First-principles data

| formula | symmetry | case | functional | result |
|---|---|---|---|---|
| WSTe | #164 | +0.8% biaxial strain in the (0001) plane | r²SCAN+D3(BJ) | strain energy Es 1.800 meV per atom; average in-plane normal stress (+ tensile, − compressive) 1.724 GPa |
| Nb3Pd2 | I4/mmm | - | r²SCAN-L | DOS near EF (about ±0.2 eV) 0.777 states/eV per atom |